Computed values

## MnCuCo4Sn2 (P4/mmm)
GGA-PBEsol results
unit-cell parameter a: 3.917 Å
c-axis length: 13.29 Å
calculated density: 9.637 g/cm^3
average distance from each atom to its closest neighbor: 2.555 Å
minimum first-shell distance around Sn: 2.554 Å
distance from Sn to its farthest first-shell neighbor: 2.770 Å

## CsCl-type LaIn (Pm$\bar{3}$m, cubic)
r²SCAN results
unit-cell parameter a: 3.958 Å
calculated density: 6.793 g/cm^3
average distance from each atom to its closest neighbor: 3.428 Å
experiment: a = 3.985 Å (CsCl type, 298 K)

## Hf$_{3}$Zr$_{3}$PdSb$_{2}$ (P$\bar{6}$2m, hexagonal), (0001) biaxial strain, ε = +4.5%
r²SCAN results
unit-cell parameter a: 8.136 Å
c-axis length: 3.552 Å
calculated density: 9.452 g/cm^3
average distance from each atom to its closest neighbor: 2.893 Å
minimum first-shell distance around Zr: 3.045 Å
distance from Zr to its farthest first-shell neighbor: 3.552 Å

## Pb5S2SeTe2 (I4mm), at 2 GPa
r²SCAN results
unit-cell parameter a: 4.371 Å
c-axis length: 31.15 Å
calculated density: 8.006 g/cm^3
average distance from each atom to its closest neighbor: 2.941 Å
minimum first-shell distance around Se: 2.896 Å
distance from Se to its farthest first-shell neighbor: 3.091 Å

## RbInI4O12 (C2), +1% biaxial strain in the (001) plane
r²SCAN results
unit-cell parameter a: 13.34 Å
b-axis length: 5.609 Å
c-axis length: 8.972 Å
calculated density: 4.759 g/cm^3
average distance from each atom to its closest neighbor: 1.885 Å
minimum first-shell distance around O: 1.786 Å

## TaTiIr$_{10}$ (Pmmm, orthorhombic), (001) biaxial strain, ε = +2%
r²SCAN results
unit-cell parameter a: 3.947 Å
b-axis length: 3.953 Å
c-axis length: 11.44 Å
calculated density: 20.01 g/cm^3
average distance from each atom to its closest neighbor: 2.718 Å
minimum first-shell distance around Ti: 2.699 Å

## RuCo$_{6}$ (C2/m, monoclinic)
GGA-PBEsol results
unit-cell parameter a: 7.863 Å
b-axis length: 3.502 Å
c-axis length: 5.553 Å
calculated density: 9.974 g/cm^3
average distance from each atom to its closest neighbor: 2.439 Å
angle between the a and c axes of the conventional cell: 98.05 deg

## In5BP6 (C2/m), at 5 GPa
GGA-PBEsol results
unit-cell parameter a: 19.02 Å
b-axis length: 3.695 Å
c-axis length: 6.540 Å
calculated density: 5.908 g/cm^3
average distance from each atom to its closest neighbor: 2.409 Å
minimum first-shell distance around In: 2.576 Å

## Ir$_{8}$Ni (I4/mmm, tetragonal), (110) biaxial strain, ε = +2%
r²SCAN results
unit-cell parameter a: 8.117 Å
c-axis length: 3.901 Å
calculated density: 20.64 g/cm^3
average distance from each atom to its closest neighbor: 2.694 Å
minimum first-shell distance around Ir: 2.690 Å
distance from Ir to its farthest first-shell neighbor: 2.778 Å

## SnPbSi$_{4}$CGe$_{5}$ (R3, rhombohedral)
r²SCAN results
unit-cell parameter a: 6.738 Å
c-axis length: 19.60 Å
calculated density: 5.260 g/cm^3
average distance from each atom to its closest neighbor: 2.262 Å
minimum first-shell distance around Sn: 2.342 Å
distance from Sn to its farthest first-shell neighbor: 2.576 Å

## HfTaNb$_{2}$S$_{8}$ (C2/m, monoclinic), (100) biaxial strain, ε = +2%
r2SCAN+D3(BJ) results
unit-cell parameter a: 13.11 Å
b-axis length: 3.498 Å
c-axis length: 12.12 Å
calculated density: 5.383 g/cm^3
average distance from each atom to its closest neighbor: 2.478 Å
minimum first-shell distance around S: 2.431 Å

## Fe3PtO (Pm-3m), spins parallel
GGA-PBEsol results
unit-cell parameter a: 3.824 Å
calculated density: 11.25 g/cm^3
average distance from each atom to its closest neighbor: 2.070 Å